Compound  Space group  Functional  Reflectance dip wavelength [nm]  dip reflectance [%]
Ti3C2  Fddd  r2SCAN meta-GGA  440  40
La2PtTe  R-3m  r2SCAN+rVV10  600  19